DFT results

| crystal | space group | system | functional | computed energy gap [eV] | expt. |
|---|---|---|---|---|---|
| HgS (mercury sulfide) | P4₂/mnm, #136 | (101) facet, 14.4 Å thick layer | HSE | 3.0 | bulk HgS (phase not stated): band gap 2.0 eV (pigment vermilion) |
| RuAgAuO₅ | Imm2, #44 | - | r2SCAN+D3(BJ) | 0.6 | - |
| FeCu₂Al₄ | Fmmm, #69 | - | PBEsol+DMFT | 0.0 | - |
| FeAuZn | P4/nmm | (100) surface, 11.8 Å film | HSE12s | 0.0 | - |